Within HSE06 + Boltzmann transport with a constant relaxation time, the lanthanum nickel phosphide LaNi5P3 (Cmcm) (structure optimized with r2SCAN, axes chosen so that b > c > a) (remark: the same calculation in r2SCAN missed its lab check on Hall coefficients for a constant mean free path) is found to have a normal Hall coefficient at 295 K (low field along a, negative for n-type conduction) of 3.02 ×10⁻¹⁰ m³/C, a normal Hall coefficient at 295 K (low field along b, negative for n-type conduction) of 1.70 ×10⁻¹⁰ m³/C, a normal Hall coefficient at 295 K in a weak magnetic field parallel to c (negative for n-type conduction) of 2.52 ×10⁻¹⁰ m³/C and an ordinary Hall effect (OHE) coefficient averaged over orientations at 295 K (weak field, negative for electrons) of 2.41 ×10⁻¹⁰ m³/C. Within harmonic transition-state theory on r2SCAN+rVV10//rev-vdW-DF2, the reaction SiHCl2* → SiCl2* + H* on Cu(111) (remark: the same calculation in rev-vdW-DF2 missed its lab check on barriers) is found to have a log10 k_fwd (s⁻¹) at 200 °C of 11.4, a log10 k_fwd (s⁻¹) at 300 °C of 11.8, a log10 k_fwd (s⁻¹) at 400 °C of 12.1 and a log10 of the reverse reaction rate per site in s⁻¹ at unit coverages and 300 °C of 10.9. Within HSE06 ΔSCF on r2SCAN+rVV10 geometries, a C atom (in C6H10; bonded to 2 C, and to Si of the surface) of reacted 3-hexyne (inserted into a surface Si-N bond) on amorphous Si3N4 surface with 4.3 NH2 and 4.3 NH groups per nm² (surface coverage 0.86 nm⁻²) (remark: not checked against measurements; one small patch, and a learned potential made the glass; the surface is metastable, as it has a lower form; other products may be lower) is found to have a core-level C 1s binding-energy shift (relative to C bonded to 2 C in gaseous hexyne) of -2.86 eV. the bimolecular gas-phase exchange MoOCl4 + SiH(CH3)3 → MoH(O)Cl3 + SiCl(CH3)3 was studied in r2SCAN-D4//ωB97X-D3(BJ) (remark: not checked against measurements), where its singlet TS enthalpy relative to isolated reactants (T = 298 K) equals 50.7 kJ/mol. Within r2SCAN, a Ga atom (bonded to 4 O; 2.29 Å from the defect) at interstitial H (charge +1; as a hydroxyl; nearest metals Ga at 2.3 Å, Ga at 2.4 Å, Ga at 2.5 Å, Ga at 2.8 Å and Ga at 3.4 Å) in amorphous InGaO_x (In/Ga = 1/5) (remark: such values missed their lab check; a learned potential made the glass; includes a lasting rearrangement of the glass) is found to have a quadrupole interaction constant C_Q of the ⁷¹Ga nucleus of 13.8 MHz and a η_Q of 0.77. The vacancy-mediated Si self-diffusion jump in zirconium monosilicide (ZrSi) (Cmcm) (migration path of 2.44 Å, initial-to-final site vector (0, -0.16, -0.5) in crystal coordinates) was studied in r2SCAN + a wind-force scattering model (remark: this method missed its lab check; its sign is often wrong in transition metals), where its electron-wind coefficient K = Z*_wind ρ for current along the jump (negative for a push along the electron flow) equals -97 μΩ-cm, its wind-force coefficient for electromigration, K = ρZ*_wind, with j ∥ b (negative = force in the direction of electron flow) equals -131 μΩ-cm and its electron-wind coefficient K = Z*_wind ρ for current along c (negative for a push along the electron flow) equals -73 μΩ-cm. Within r2SCAN + SOC + Boltzmann transport with a constant mean free path, the Ca-Ga-Al compound CaGa2Al2 (I4/mmm) (geometry optimized at the r²SCAN level) (remark: not checked against measurements) is found to have a three-axis-averaged transverse orbital Δρ/ρ(0) at Bℓ = 100 T nm (ℓ the mean free path) of 3.8 %, a three-axis-averaged transverse orbital Δρ/ρ(0) at Bℓ = 1000 T nm (ℓ the mean free path) of 71 %, an orbital LMR at B × MFP = 100 T nm (mean of three axes) of 1.9 % and an orbital LMR at B × MFP = 1000 T nm (mean of three axes) of 22 %. the gas-phase reaction RuCpEt(CO)2 + NH3 → RuEt(NH2)(CO)2 + CpH was studied in ωB97M(2)//ωB97M-V (remark: not checked against measurements; the saddle lies below the separated products; the barrier from the reactants' complex may be much higher), where its one-step barrier height in enthalpy at 298 K with respect to the free reactants equals 179.8 kJ/mol. Within scalar-relativistic ωB97M-V, a neutral Br atom interacting with a neutral Y atom in vacuum (energies in the center-of-mass system, collision at zero impact parameter, lowest state found) (remark: not checked against measurements) is found to have a r_min at 1 eV of 1.903 Å, a r_min at 3 eV of 1.837 Å, a r_min at 10 eV of 1.681 Å, a r_min at 30 eV of 1.459 Å, a r_min at 100 eV of 1.153 Å and a r_min at 300 eV of 0.877 Å. Within r2SCAN, Al self-diffusion along the Σ5 (210)[001] symmetric tilt grain boundary in fcc Al (remark: this method missed its lab check) is found to have a Q along [001] (formation + migration) of 0.70 eV and a Q along [1-20] (formation + migration) of 0.80 eV. NiCp2 adsorbed on bare W(110) (molecularly adsorbed at 0.88 per nm²) was studied in r2SCAN+rVV10 (remark: partly dissociated, with a bond stretched by over 18%), where its Bader net charge on the adsorbed molecule or its fragments equals -2.14 e, its adsorption-induced work function change equals -1.24 eV and its adsorbate magnetic moment, Hirshfeld spin analysis, magnitude equals 0.00 Bohr magnetons. an O vacancy in amorphous In-Ga-Zn oxide (In:Ga:Zn = 3:2:1) (174-atom sample no. 4) was studied in HSE06 (remark: a learned potential made the glass; not checked against measurements; the RPA puts such levels lower in energy), where its trap depth below E_C of the (+2/0) level, with the energetically preferred site taken for each charge equals -0.46 eV. Within ωB97M-V//ωB97X-D3(BJ), gaseous AcOEt (name: ethyl acetate) (remark: not checked against measurements; the ion is at best metastable) is found to have an adiabatic electron affinity EA_ad (anion fragments into a weakly bound complex) of -0.35 eV. Within r2SCAN-D4/SMD//B3LYP-D4, the reaction of water with Si(SiH3)3-F (a cluster model for silicon previously etched with a halogen) that breaks the Si-F bond in aqueous solution (model with 6 extra explicit waters, reacting associatively in pure water) (remark: this method missed its lab check) is found to have a Gibbs free energy of association of the separated reactants into the reactant complex at 25 °C of 22.4 kJ/mol, a free energy of the adduct intermediate relative to the isolated reactants at 25 °C of 30.9 kJ/mol, a free energy of the second transition state (Si–F bond breaking and hydrogen transfer) with respect to the isolated reactants at 25 °C of 50.9 kJ/mol and a ΔG(separated reactants → product complex) at 25 °C of 15.8 kJ/mol. Within HSE06, an O vacancy with added H near the interface of SiO2 on the polar faces of 4H-SiC (0.9 Å into the amorphous SiO2 from interface 1, the Si face (0001) of 4H-SiC against SiO2) (remark: one site in one model; the passivant doesn't stay bonded at the defect; not checked against measurements) is found to have a binding energy of H relative to a free H atom (positive if bound), charge state +2 before and after binding of 1.56 eV, a binding energy of H relative to a free H atom (positive if bound), charge state 0 before and after binding of 2.08 eV and a H binding energy relative to the gas-phase atom (positive when bound, electron chemical potential at the 4H-SiC CBM) of 2.65 eV. The band of the antisymmetric deformation of SiH3 bonded to Ge (4 modes per cell) at the reacting site after the step Si2H6(g) → SiH3* + SiH3* (at the two atoms of one dimer (bare Ge and bare Ge)) on otherwise hydrogen-saturated 2×1 silicon (001) surface (slab model with a cell area of 2.4 nm²) was studied in r2SCAN+rVV10 (remark: the product may have lower forms), where its intensity-weighted band centre (harmonic) equals 938 cm^-1 and its harmonic wavenumber after deuteration (H → D) equals 672 cm^-1.